DFT-PBEsol predicts that Zr-alloyed SrTiO3 perovskite with 1 Zr on the Ti sublattice per 8 formula units (fully optimized at 0 GPa) (remark: not checked against measurements) has an E_form from 0.875 perovskite-type SrTiO3 and 0.125 perovskite-type SrZrO3 of 38.6 meV per formula unit.